{"formula": "Zr7RuPd16Ga8", "sg": "Fm-3m", "xc": "r2SCAN", "volumetric mass density [g/cm³]": 9.58, "E_compound − E_competing phases [meV per atom]": 122, "E_coh [eV atom⁻¹]": 4.85, "electronic density of states at the Fermi level N(EF) [per eV per atom]": 0.63}
{"formula": "Au3HfTe4", "sg": "P-43m", "xc": "r2SCAN+rVV10", "volumetric mass density [g/cm³]": 9.11, "E_compound − E_competing phases [meV per atom]": 58, "E_coh [eV atom⁻¹]": 3.84, "electronic density of states at the Fermi level N(EF) [per eV per atom]": 0.45}